Computed values

Calculations on the gas-phase dissociative electron attachment e⁻ + SeS2 → SeS + S⁻ with B2GP-PLYP-D3(BJ)//ωB97X-D3(BJ) (remark: not checked against measurements) yield a reaction threshold energy from thermochemistry at 0 K of 0.06 eV.

With PBE0-D3(BJ)//ωB97X-D3(BJ), we obtain for the gas-phase dissociative electron attachment e⁻ + ZnH(SiH3) → ZnH⁻ + SiH3 (remark: not checked against measurements) a reaction threshold energy from thermochemistry at 0 K of 2.08 eV.

With ωB97M-V//ωB97X-D3(BJ), we obtain for the electron-induced heterolytic dissociation RhBr(CO) → RhBr⁻ + CO⁺ in the gas phase (remark: not checked against measurements) a reaction threshold energy from thermochemistry at 0 K of 14.26 eV.

With PBE0-D3(BJ)/SMD//B3LYP-D4, we obtain for the aqueous cleavage of the Hf-O bond of Hf(OH)3-OHf(OH)3 (a cluster model of HfO2) by oxalic acid (explicit solvation by 3 further H2O, 1 mol dm⁻³ etchant, mechanism in which the metal first coordinates the new ligand) (remark: this method missed its lab check; no saddle was found, so a constrained structure stands in for it; includes the metal's uptake of water; the metal may hold too few waters; forms with a further bridge, which can be much lower, were left out) a ΔG‡ for Hf-O bond cleavage via TS3 measured from the separated reactants at 25 °C of -80.6 kJ/mol.

Calculations on the gas-phase dissociation GeH2Me → GeH2 + CH3 with ωB97M-V//ωB97X-D3(BJ) (remark: not checked against measurements) yield a bond dissociation energy D_0 of 2.09 eV.

Calculations on the aqueous cleavage of the Si-Ge bond of Si(GeH3)(OH)2-GeH3 (a cluster model of SiGe) by acid hydrolysis with H3O⁺ (3 further explicit waters, etchant at 1 mol/L, direct path with no adduct) with PBE0-D3(BJ)/SMD//B3LYP-D4 (remark: this method missed its lab check; probably too high, as the hydronium must stay beside the bond) yield a Gibbs free energy of the reactant complex relative to the separated reactants at 25 °C of 25.2 kJ/mol, a ΔG_TS1 vs. isolated reactants (Si-O forms, Si-Ge breaks, H transfer, 25 °C) of 122.0 kJ/mol, a free energy at 25 °C of the bond-cleaved intermediate with a new group on the centre, relative to the isolated reactants of 106.3 kJ/mol and a free energy of the product complex with respect to the isolated reactants at 25 °C of -37.1 kJ/mol.

With CCSD(T)//ωB97X-D3(BJ), we obtain for the gas-phase ion-pair formation e⁻ + Si(tBu)Cl2 → SiCl2⁻ + tBu⁺ + e⁻ (remark: not checked against measurements) a reaction threshold energy from thermochemistry at 0 K of 7.37 eV.

Calculations on H at the Σ11 (113)[1-10] symmetric tilt grain boundary in fcc Al (interstitial occupancy, solute areal density of 7.56×10¹⁴ cm⁻²) with LAK + Landauer transport (remark: the same calculation in r2SCAN missed its lab check on pure metals' clean boundaries; may not be converged) yield a Δγ_GB (specific resistance change from the clean GB) of 0.094 fΩ m², an area-specific resistance of 0.455 fΩ m², an electron reflection coefficient R (mean) of 39.1 % and an area-normalised Landauer conductance, G/A of 0.8596 ×10¹⁵ S/m².

With PBE0-D3(BJ)//ωB97X-D3(BJ), we obtain for dissociative electron attachment to gas-phase NH2Cl yielding NHCl⁻ + H (remark: not checked against measurements) a reaction threshold energy from thermochemistry at 0 K of 2.65 eV.

Calculations on the etch step *NbO + *Cl → NbOCl(g) (the Nb is an adatom, and takes Cl from the terrace) on Nb(110) with 4.9 Cl per nm² on its terrace (1.23 nm² cell) with RPBE//r2SCAN+rVV10 (remark: not checked against measurements; the open-shell product is less sure) yield an energy change on desorption of the gaseous product of 3.72 eV.

Calculations on a free-standing (001) slab of polar orthorhombic (Pca21) HfO2 with 6 cation layers (polar along c, added NH2⁻/H⁺ ion pairs at 1 per 26 Å² cell, anion on the positive face and cation on the negative) with PBEsol on r2SCAN+rVV10 geometries (remark: not checked against measurements; sensitive to the arrangement of H) yield a vacuum level on the side the polarization points toward minus that on the opposite side of -1.27 eV.

With r2SCAN+rVV10, we obtain for WCp2H2 adsorbed on hydroxylated α-Al2O3(0001), with 15.3 bridging OH per nm² (coverage 0.73 per nm², intact) a closest-contact distance between adsorbate W and surface H atoms not bonded to each other of 2.81 angstrom.

Calculations on the surface dissociation step CH2NCCH* + * → CHCNCH* + H* on Al/Co-terminated CoAl(110) with harmonic transition-state theory on rev-vdW-DF2 (remark: this method missed its lab check on barriers) yield a log10 k_f(200 °C) in s⁻¹ of 10.9, a log10 k_f(300 °C) in s⁻¹ of 11.4, a log10 k_f(400 °C) in s⁻¹ of 11.7, a log10 of the backward rate constant in site⁻¹ s⁻¹ at 300 °C and unit coverages of 5.3 and a log10 of the reactive sticking coefficient at 300 °C of 0.0.

Calculations on an inhibitor layer of hexafluoroacetylacetone (enol) (bound by Hhfac → C5HO2F6* + ½ H2) on bare W(110) (1.48 nm² cell, 0.7 molecules per nm²) with r2SCAN+rVV10 yield an electron work function of 5.07 eV.

Calculations on a Vac_P center in zinc-blende InP (charge 0, spin 1/2, about D2d symmetry, nucleus: P with 4 In at 2.56 to 2.65 Å, 2.65 Å from the atom with the most spin, mean of 4 alike) with hybrid DFT (HSE06) (remark: this charge is never the stable one; a mean over unlike nuclei or directions; the isotropic part lacks core polarization) yield an eigenvalue of A(³¹P) closest to zero of -9.72 MHz, a ³¹P hyperfine parameter A_yy (principal value of intermediate magnitude) of -10.3 MHz and a ³¹P principal hyperfine coupling constant (largest in magnitude) of -15.9 MHz.

With binary-encounter-Bethe (BEB) theory on Hartree-Fock orbitals with an ωB97M-V threshold, we obtain for gaseous TiHCl3 (name: trichlorohydridotitanium) (remark: not checked against measurements; Hartree-Fock's electronic state may differ from DFT's) a peak value of the total electron ionisation cross-section Q_ion of 12.1 Å² and an electron energy at which the ionization cross section peaks of 74 eV.

With DFT-LDA, we obtain for monoclinic P21/c ZrO2 doped with 6.25% Si on the cation sites (epitaxial constraint: polar phase (001), biaxial strain -2%, orientation of lowest energy for this phase, 1 SQS, Zr30Si2O64) (remark: not checked against measurements; the monoclinic phase is strongly distorted) a shortest axis of the pseudocubic unit cell of 4.904 angstrom, a pseudocubic lattice parameter b_pc, with a_pc ≤ b_pc ≤ c_pc of 5.132 angstrom and a longest pseudocubic lattice parameter of 5.360 angstrom.

With harmonic transition-state theory on rev-vdW-DF2, we obtain for the reaction Co(CH2CHCH2)* → Co* + CH2CHCH2* on Si-terminated CoSi2(111) precovered with 16.1 Si per nm² (cell cross-section 1.12 nm^2) (remark: this method missed its lab check on clean surfaces' barriers) a log10 k_f(200 °C) in s⁻¹ of 3.4, a log10 k_f(300 °C) in s⁻¹ of 5.0, a log10 k_f(400 °C) in s⁻¹ of 6.1 and a log10 of the backward rate constant in site⁻¹ s⁻¹ at 300 °C and unit coverages of 8.8.

Calculations on the reaction Ru(tmm)(CO)3 → Ru(tmm)(CO)2* + CO (Ru(tmm)(CO)3 = tricarbonyl(trimethylenemethane)ruthenium) at a full inhibitor layer of acetic acid (bound by AcOH + OH* → C2H3O2* + H2O; 3.4 per nm²) on a-WO3 with 4.1 OH/nm² (W native oxide model) (supercell area 1.46 nm², p_gas = 10 Pa) with transition-state theory on HSE06-D3(BJ)//r2SCAN+rVV10 (remark: not checked against measurements; from a constrained structure, not a true saddle; one patch of a glass that a learned potential made; with estimated vibrations) yield a log10(r_net / s⁻¹) per site at 150 °C, competing reactions neglected of -12.4, a log10(r_net / s⁻¹) per site at 250 °C, competing reactions neglected of -10.2 and a log10(r_net / s⁻¹) per site at 350 °C, competing reactions neglected of -8.6.

Calculations on the isolated neutral O–Ca diatomic system (lowest electronic state obtained, classical binary collision, repulsive part of the potential only, energy in the centre-of-mass frame) with scalar-relativistic CCSD(T) (remark: not checked against measurements; less sure, as one determinant describes the pair poorly) yield a momentum-transfer cross section at 100 eV of 2.07 Å², a momentum-transfer cross section at 300 eV of 1.22 Å², a momentum-transfer cross section at 1000 eV of 0.560 Å² and a momentum-transfer cross section at 3000 eV of 0.223 Å².

Calculations on Mg-Ta co-doped wurtzite GaN with 25% Mg and 12.5% Ta on the cation sites (0 GPa, one Ga30Mg12Ta6N48 quasirandom supercell, spatially uniform +P to −P switching through P6_3/mmc) with r2SCAN+rVV10 yield a transition-state cell volume normalised by the number of cation sites of 22.79 Å^3, a ratio of lattice constants c/a at the transition state of 1.312 and a calculated E_g (at the transition state) of 1.63 eV.

Calculations on the ligand transfer F* + Hacac → acac* + HF, which hands acac to a top Hf atom (originally bonded to 6 F) on HfF4 (amorphous) (1.39 nm^2 surface supercell) with transition-state theory on r2SCAN+rVV10 (remark: this method missed its lab check on barriers; a higher saddle may lie on the way; one site of one small amorphous model; the products lie above the transition state) yield a log10 of the unimolecular rate constant in s⁻¹ at 150 °C, adsorbed state to transition state of 4.5, a log10 of the unimolecular rate constant in s⁻¹ at 250 °C, adsorbed state to transition state of 6.0 and a log10 of the unimolecular rate constant in s⁻¹ at 350 °C, adsorbed state to transition state of 7.0.

Calculations on co-substituted orthorhombic HfO2 (space group Pbcn, No. 60) with cation-site occupancies of 12.5% Gd and 6.25% Ti and 3.12% of the O sublattice unoccupied to balance the charge (0 GPa, Hf26Gd4Ti2O62 quasirandom supercell, single configuration) with HSE06 on r2SCAN+rVV10 geometries (remark: not checked against measurements; the polar phase is strongly distorted) yield an energy referenced to the polar Pca21 structure of 52.0 meV per formula unit.

Calculations on an ordered alloy with Ge substituting for 1 of 16 Si atoms in Si in No. 227 (Si15Ge (F-43m), uncharged cell, pure shear stress on (111) along [11-2], other stresses zero) with DFT (r2SCAN) yield a true shear stress at a shear strain of 35% of 9.04 GPa, a true shear stress at a shear strain of 38.5% of 9.24 GPa, a true shear stress at a shear strain of 42% of 9.03 GPa and a true shear stress at a shear strain of 45.5% of 8.37 GPa.